{"compound": "ordered Hf₀.₅Zr₀.₅O₂", "space_group": "Pc", "system": "point defect Co(Hf), polar orthorhombic phase, Hf and Zr in alternate (001) planes, charge -1, spin 2, about C1 symmetry, nucleus: Co with 6 O at 1.86 to 2.22 Å, part of the defect and with the most spin", "method": "DFT-HSE06", "remark": "transition-metal guests' couplings missed their lab check; the orbital term is left out, and may be large", "⁵⁹Co HFC principal value Aii of least magnitude [MHz]": -67.7, "⁵⁹Co principal A value (middle by magnitude) [MHz]": -199, "⁵⁹Co A-tensor principal component (largest in magnitude) [MHz]": -218, "core contribution to the ⁵⁹Co Fermi-contact hyperfine constant [MHz]": -207}